Calculations on Ge$_{3}$Si [P3m1] with SevenNet-l3i5 (machine-learned potential) yield a volume of 22.9 Å³ per atom.

Calculations on CuSn3O4 [P4mm] with rev-vdW-DF2 yield a lattice constant a of 3.844 Å, a lattice constant c of 9.063 Å, a density of 5.996 g/cm³ and a mean distance to the nearest neighbour of 2.136 Å.